With r2SCAN-D4//ωB97X-D3(BJ), we obtain for gaseous MnI(CO)2⁻ (quartet, anion of: dicarbonyliodomanganese) (remark: the doublet is spin-contaminated, so the true gap may differ much) an electronic energy of the doublet relative to the quartet of 0.02 eV.